Calculated properties

reaction MoCp(CO)2(NO)* → Mo(cyclo[CCHCHCHCH])(CO)2(NO)* + H* on Mo(110) precovered with 11.4 O per nm², 1.75 nm² cell by rev-vdW-DF2 (remark: the layer has a lower arrangement that the search missed; the layer rearranges into a higher form than its reference, and a lower one may exist) -> length of the breaking C-H bond in the transition state 1.43 Å, imaginary frequency of the transition state (magnitude, rigid slab) 1025 1/cm, Q_ads^TS (Bader, net) -1.06 e, zero-point energy correction to the forward activation energy -0.15 eV
the reaction P(CH3)2* → PCH3* + CH3* on Al/Cu-terminated η2-CuAl(001) (axes b < c < a) by rev-vdW-DF2 (remark: not checked against measurements) -> ΔE_rxn (species adsorbed separately) -0.13 eV
gaseous TiH2Cl2, name: dichlorodihydridotitanium by binary-encounter-Bethe (BEB) theory on G0W0 levels//ωB97X-D3(BJ) (remark: not checked against measurements) -> total electron-impact ionization cross section at the peak 11.1 Å², electron energy E_max at peak ionization cross section 70 eV
ferroelectric t-PbZr₀.₅Ti₀.₅O₃(001) (P4mm) between (001)-oriented nickel plates with no voltage across them, 17 cation planes thick, ending in (Zr,Ti)O2, ordered alloy, fcc Ni strained to fit the film, abrupt single-domain model by r²SCAN+rVV10 (remark: not checked against measurements; carriers spilled into the film in r2SCAN+rVV10, so barriers and fields reflect a pinned band edge, not the interface) -> internal electric field along the film normal (positive along the polarization) -5.0 MV/cm
dinickel silicide (space group Pnma, #62), substitutional Be impurity at the Ni site, the lowest of the inequivalent sites by optB86b-vdW on r²SCAN geometries (remark: not checked against measurements) -> Be impurity formation energy, referenced to bulk Be and bulk Ni 0.84 eV
elemental ruthenium (space group Fm-3m, #225), in shear on (111) along [1-10], other stresses relaxed by r2SCAN -> linear-elastic shear modulus 153 GPa
amorphous In-Ga-Zn oxide (In:Ga:Zn = 1:4:1), H atom (of a hydroxyl; nearest O at 0.989 and 1.63 Å; its O has Ga at 1.85 Å (which has 5 O), Zn at 1.94 Å (4 O)) at an O vacancy holding two H (charge +2; as one H on metal and a hydroxyl; the missing O was bonded to 3 Ga and 1 Zn; nearest metals Ga at 1.8 Å, Ga at 2.0 Å, Ga at 2.4 Å, Zn at 2.7 Å and Ga at 3.5 Å) by r2SCAN (remark: such values missed their lab check, which had only other elements; a learned potential made the glass) -> electric quadrupole coupling constant C_Q of the ²H nucleus 0.211 MHz, asymmetry parameter η of the electric field gradient tensor 0.09
hydrolysis of Si(CH₂Cl)(CH₃)₂-OSiH₃ at the Si-O bond by H2O in water (cluster model of a silylated oxide or low-k film), 3 further explicit waters, in pure water, an alternative to the lowest path found, associative path by ωB97M-V/C-PCM//B3LYP-D4 (remark: this method missed its lab check) -> Gibbs free energy of activation ΔG‡ at 25 °C for the greatest climb from the reactants or any previously reached minimum 143.3 kJ/mol